Calculated properties

[HSE06//r2SCAN+rVV10] HCl-adsorbed AlN(10-10) (surface density 1.1 HCl nm⁻², no preadsorbed species), 0.93 nm² surface cell: ΔV_vac relative to the unmodified surface, referenced to the bulk-like potential in the slab interior = 0.60 eV
[rev-vdW-DF2//r2SCAN+rVV10] initially bare wurtzite ZnO(10-10) after substitution of 0.7 O/nm² by S, 1.34 nm² surface cell: ΔV_vac relative to the unmodified surface, referenced to the bulk-like potential in the slab interior = 0.09 eV